Calculated properties

LDA predicts that a Se$_{S}^{0}$ center (site 4 of 6) in S$_6$Se$_4$Sn$_3$Ti$_2$ in P3m1 (45-atom host supercell, chemical potentials taken from the elemental phases) (remark: doubtful: it includes the strain energy of another functional's geometry) has a defect formation enthalpy ΔH$_f$ of 0.3 eV.
HSE06 predicts that a C$_{i}^{0}$ center in PTa in I4$_1$md (36-atom supercell, Ta-rich conditions) (remark: doubtful: it includes the strain energy of another functional's geometry) has a defect formation enthalpy ΔH$_f$ of 3.7 eV.